CuAu-ordered copper indium diselenide, at 1.5 GPa by PBEsol → change in volume -2.213 %